Within r²SCAN, gamma-CuTi-type AgTi is found to have a B0 of 115 GPa.
Within r²SCAN, Ga2Zn3Ag3 (space group C2/m, no. 12) is found to have a B0 of 83 GPa.
Within r²SCAN, Ga3Zn3Nb (space group R-3m, no. 166) is found to have a B0 of 106 GPa.
Within r²SCAN, Sr3PtZn (space group P21/m) is found to have a B0 of 24 GPa.
CuAg3S2 (space group I41/a, no. 88) was studied in r²SCAN, where its B0 equals 43 GPa.
Pt2RhBa6 (space group Pnnm, no. 58) was studied in r²SCAN, where its B0 equals 20 GPa.
IrNbZr2 (space group P4/mmm, no. 123) was studied in r²SCAN, where its B0 equals 162 GPa.
Within r²SCAN, YMg4Ni (space group Pmma) is found to have a B0 of 52 GPa.
Within r2SCAN+U, MnCrTi3P6O24 (space group P1, no. 1) is found to have a B0 of 113 GPa.
Within r²SCAN, Al2Ba3Si2 (space group Immm, no. 71) is found to have a B0 of 37 GPa.
TiCr2MnO6 (space group R3, no. 146) was studied in r2SCAN+U, where its B0 equals 208 GPa.
tetragonal adamantane (C10H16) was studied in r2SCAN+rVV10, where its B0 equals 12 GPa.
Within r²SCAN, FeNiSi (space group P63/mmc) is found to have a B0 of 194 GPa.
Within r2SCAN+rVV10, BaPd2Bi (space group Pmmn) is found to have a B0 of 49 GPa.
Within r²SCAN, InMo2O7F (space group P2/c) is found to have a B0 of 106 GPa.
Within r²SCAN, ZnAuAgBa (space group R3m, no. 160) is found to have a B0 of 50 GPa.